Hf2ZrC3(100) surface (I4/mmm, #139), 9.8 Å thin film by rMS-RPBEl (remark: doubtful: it includes the strain energy of another functional's geometry) -> surface energy 3.5 J/m2
ZrSe3 (P21/m, #11), Ni_Se defect (site 2 of 3), 1 out of 24 by r2SCAN+rVV10 (remark: doubtful: a label or description may not fit the structure that was computed) -> substitution energy 1.2 eV
Ta2NbB6 (P-31m, #162), neutral V_Ta defect, 27-atom simulation cell by hybrid DFT (HSE06) -> density of states within about 0.4 eV of the Fermi level 0.197 states/eV per atom
Ca2Ga2O5 (Ima2, #46), Zn_Ga defect (6-fold site), 1 out of 8 by DFT (LDA) (remark: doubtful) -> net spin moment of the cell 0.195 μB, largest spin moment on one atom 0.032 μB
Au5AgZn4 (P4/mmm, #123), Mg_Zn defect (8-fold site), 1 out of 16 by vdW-DF2 (remark: doubtful: it includes the strain energy of another functional's geometry) -> substitution energy -1.4 eV
InAl3As4(11-20) surface (P3m1, #156), 10.2 Å thin film by PET-OMat-S (machine-learned potential) -> surface energy 0.5 J/m2
TaV5Cr2 (I4/mmm, #139) by hybrid DFT (HSE06) -> theoretical band gap 0.0 eV
La2Pt3NiIn2 (P3m1, #156) by optB88-vdW -> density of states within about 0.4 eV of the Fermi level 0.529 states/eV per atom
InGa5N5Sb (P3m1), C substituting for N (site 3 of 5), 1 in 15 by DFT (r2SCAN) -> lattice constant a 3.252 Å, lattice constant c 19.51 Å, mean distance from the doped site to its 4 nearest neighbours 1.975 Å, change in volume per atom -0.090 %
In5GaSb6 (P1, #1), neutral V_In defect (site 1 of 3), 36-atom simulation cell by hybrid DFT (HSE06) -> theoretical widest gap near the Fermi level 0.277 eV, theoretical gap between filled and empty levels 0.000 eV
VIr2 (I41/amd), (001) surface, 17.3 Å film by v2-sregTM (remark: doubtful) -> work function 5.2 eV
La2AgGa2(100) surface (P4/mbm, #127), 14.2 Å thin film by DFT (PBEsol) -> work function 3.1 eV
Cs6Na2Pb7Sb (P1, #1), short dopant–dopant distance by DFT (r2SCAN) (remark: doubtful) -> interaction energy of the pair (negative for attraction) -0.230 eV
Rb2AgCl7 (C2/m, #12), neutral V_Cl defect (next to 2 Cl), relative to the pure elements, supercell of 40 atoms by DFT (PBEsol) -> formation energy 1.3 eV
HfTi2Ge2 (P4/mbm, #127), neutral C_i defect, 30-atom simulation cell by r2SCAN+SOC -> density of states within about 0.4 eV of the Fermi level 0.587 states/eV per atom
GaP, Ru_Ga defect, 1 out of 27 by hybrid DFT (HSE06) (remark: doubtful) -> net spin moment of the cell 1 μB